First-principles data

| Compound | Space group | Method | Result |
|---|---|---|---|
| Cu<sub>3</sub>GaSe<sub>4</sub> | I-42m | r2SCAN meta-GGA | mean Bader charge (Cu) 0.48 e; mean Bader charge (Ga) 1.04 e; mean Bader charge (Se) -0.62 e |
| MgCo<sub>4</sub>In<sub>6</sub> | I-42m | r2SCAN meta-GGA | mean Bader charge (Mg) 1.46 e; mean Bader charge (Co) -0.41 e; mean Bader charge (In) 0.03 e |
| CrNiPd<sub>3</sub> | C2/c | r2SCAN meta-GGA | mean Bader charge (Cr) 0.99 e; mean Bader charge (Ni) 0.18 e; mean Bader charge (Pd) -0.39 e |
| KAgScTe<sub>3</sub> | P2<sub>1</sub>/m | r2SCAN+rVV10 | mean Bader charge (K) 0.80 e; mean Bader charge (Ag) 0.05 e; mean Bader charge (Sc) 1.67 e; mean Bader charge (Te) -0.84 e |
| NiRhTeO6 | P42nm | r2SCAN+U | mean Bader charge (Ni) 1.43 e; mean Bader charge (Rh) 1.71 e; mean Bader charge (Te) 3.35 e; mean Bader charge (O) -1.08 e |
| BaPtGa2 | Cmcm | r2SCAN meta-GGA | mean Bader charge (Ba) 1.24 e; mean Bader charge (Pt) -1.43 e; mean Bader charge (Ga) 0.09 e |
| Ba<sub>2</sub>AuO<sub>3</sub> | Cmcm | r2SCAN meta-GGA | mean Bader charge (Ba) 1.53 e; mean Bader charge (Au) 0.60 e; mean Bader charge (O) -1.22 e |
| Fr<sub>2</sub>CrSe<sub>2</sub> | Ibam | r2SCAN+rVV10 | mean Bader charge (Fr) 0.76 e; mean Bader charge (Cr) 1.02 e; mean Bader charge (Se) -1.27 e |
| La<sub>3</sub>SbPN | P2<sub>1</sub>/m | r2SCAN+rVV10 | mean Bader charge (La) 1.69 e; mean Bader charge (Sb) -1.70 e; mean Bader charge (P) -1.72 e; mean Bader charge (N) -1.66 e |
| Ta<sub>2</sub>Ru<sub>3</sub>Ga | P4/mmm | r2SCAN meta-GGA | mean Bader charge (Ta) 1.29 e; mean Bader charge (Ru) -1.00 e; mean Bader charge (Ga) 0.41 e |
| MgIr<sub>3</sub> | Cmmm | r2SCAN meta-GGA | mean Bader charge (Mg) 1.63 e; mean Bader charge (Ir) -0.54 e |
| ZrPd4Au3 | I4/mmm | r2SCAN meta-GGA | mean Bader charge (Zr) 1.85 e; mean Bader charge (Pd) -0.23 e; mean Bader charge (Au) -0.31 e |